{"formula": "trigonal Hf2Ti3N4", "sg": "P-3m1, #164", "case": "(10-12) facet", "xc": "r²SCAN", "vacuum work function [eV]": 2.84}
{"formula": "cubic EuY2O4", "sg": "Fd-3m, #227", "case": "(311) facet", "xc": "r²SCAN", "vacuum work function [eV]": 2.56}
{"formula": "hexagonal PbTi3N2", "sg": "P63/mmc, #194", "case": "(10-12) facet", "xc": "r²SCAN", "vacuum work function [eV]": 3.42}
{"formula": "tetragonal YNi4Ge2", "sg": "P42/mnm, #136", "case": "(301) facet, no spin", "xc": "r²SCAN", "vacuum work function [eV]": 3.99}
{"formula": "LiSrCu", "sg": "C2/m", "case": "(201) surface", "xc": "r²SCAN", "vacuum work function [eV]": 2.65}
{"formula": "NaBa3O2", "sg": "P21/m", "case": "(001) surface", "xc": "r²SCAN", "vacuum work function [eV]": 2.19}
{"formula": "Fe5Co2", "sg": "R-3m", "case": "(10-17) surface", "xc": "r²SCAN+rVV10", "vacuum work function [eV]": 5.02}
{"formula": "Co7Ni2", "sg": "Cmcm", "case": "(010) surface", "xc": "r²SCAN", "vacuum work function [eV]": 4.74}
{"formula": "orthorhombic NiCu3", "sg": "Cmmm, #65", "case": "(010) facet", "xc": "r²SCAN", "vacuum work function [eV]": 4.88}
{"formula": "fct CoPt", "case": "(100) facet", "xc": "r²SCAN", "vacuum work function [eV]": 4.67}
{"formula": "tetragonal Ta5GaSn2", "sg": "I4/mcm, #140", "case": "(321) facet", "xc": "r²SCAN", "vacuum work function [eV]": 4.45}
{"formula": "CrB-type YGe", "case": "(010) facet", "xc": "r²SCAN", "vacuum work function [eV]": 2.48}
{"formula": "TaTe5", "sg": "Cmcm", "case": "(010) surface", "xc": "r²SCAN+rVV10", "vacuum work function [eV]": 4.19}
{"formula": "orthorhombic TaW3", "sg": "Immm, #71", "case": "(114) facet", "xc": "r²SCAN+rVV10", "vacuum work function [eV]": 4.47}
{"formula": "tetragonal LaSnO", "sg": "P4/nmm, #129", "case": "(100) facet", "xc": "r²SCAN+rVV10", "vacuum work function [eV]": 2.73}
{"formula": "monoclinic Ti2CuSi2", "sg": "C2/m, #12", "case": "(112) facet", "xc": "r²SCAN", "vacuum work function [eV]": 4.65}